Ba2ZnWO6 (barium zinc tungstate) (Fm-3m) / r²SCAN / bulk modulus 142 GPa